[HSE06] ZrMoSi₂C₄ [P3m1], P3m1 ordering, 30% unlike pairs (remark: doubtful: it includes the strain energy of another functional's geometry): E − E(P3m1 order, 40% unlike pairs) = -51.59 meV atom⁻¹
[r²SCAN] NbMoSi₂C₄ [P3m1], P3m1 ordering, 30% unlike pairs: E − E(P3m1 order, 40% unlike pairs) = -58.89 meV atom⁻¹
[MACE-MPA-0 (machine-learned potential)] In₄NP₂Sb [P3m1], P3m1 ordering, 20% unlike pairs: E − E(P3m1 order, 40% unlike pairs) = 3.202 meV atom⁻¹
[HSEsol] Ta₂TiSiC₄ [P3m1], P3m1 ordering, 30% unlike pairs (remark: doubtful: it includes the strain energy of another functional's geometry): E − E(P3m1 order, 40% unlike pairs) = -12.46 meV atom⁻¹
[SevenNet-l3i5 (machine-learned potential)] TaNb₂SiC₄ [P3m1], P3m1 ordering, 10% unlike pairs: E − E(P3m1 order, 40% unlike pairs) = -5.807 meV atom⁻¹